Crystal; Symmetry; Theory; Bulk resistivity at room temperature [μΩ-cm]
SrPtAs; P63/mmc; r2SCAN; 48
YbRu2P2; I4/mmm; r2SCAN; 11
Li2Al3Sn; P4/mmm; r2SCAN; 9
LaZn2Al2; I4/mmm; r2SCAN; 14